First-principles data

an O vacancy with added 2 H near the interface of amorphous SiO2 on amorphous InGaZnO4 (model 2), 0.5 Å into the amorphous InGaZnO4 from interface 2 by HISS (remark: one site in one model; shallow levels aren't counted; the passivant doesn't stay bonded at the defect; a nearby site is lower; a lower state of another sort isn't counted; includes a wider rearrangement of the stack) -> thermodynamically stable charge state with E_F at the valence band maximum of amorphous InGaZnO4 4 e, stable charge state with the Fermi level at the conduction band minimum of a-InGaZnO4 2 e